Simulation summary

HISS run on uranous oxide (Fm-3m), geometry: r2SCAN+U finished: calculated minimum direct band gap = 3.96 eV [experiment: band gap 2.0 eV (fluorite)]
r²SCAN+D3 run on MoPt2-type Pt2V (remark: in its own antiferromagnetic order) finished: total magnetic moment per atom = 0.0 μ_B/atom
r²SCANh run on aluminium antimonide (F-43m) finished: lattice constant a = 6.165 angstrom [experiment: a = 6.136 Å (sphalerite, 298 K)]
PBEsol run on NbMn2 (P63/mmc) finished: Mn spin magnetic moment m_s = 0.00 μB